Calculated properties

According to DFT-LDA, intermetallic NbPtSn (P6$_{3}$/mmc) has a density of 13.06 g/cm³ and a states at Fermi level of 0.94 per eV per atom.
According to r²SCAN, zirconium orthogermanate (Cmmm) has a density of 5.67 g/cm³, an energy above competing phases of 146 meV/atom and a cohesive energy of 6.14 eV/atom.
According to GGA-PBE, TiAl3-type TaGa$_{3}$ has a density of 10.09 g/cm³, an energy above competing phases of 7 meV/atom, a cohesive energy of 4.16 eV/atom and a states at Fermi level of 0.21 per eV per atom.
At the r²SCAN level, LaAlN2 (C2/c) shows a calculated band gap of 1.81 eV.
According to r²SCAN, rubidium mercury fluoride (Rb$_{2}$HgF$_{4}$) (Fd-3m) has a volume of 22.3 Å³ per atom.
At the r²SCAN+rVV10 level, lithium hafnium phosphide (Li$_{2}$HfP$_{2}$) (P-3m1) shows a formation energy of -1.06 eV per atom.
According to r²SCAN+rVV10, TlC$_{2}$O$_{2}$ (Fmm2) has a calculated band gap of 1.83 eV.
According to GGA-PBE, intermetallic BaCaPb (P6$_{3}$/mmc) has a volume of 38.8 Å³ per atom.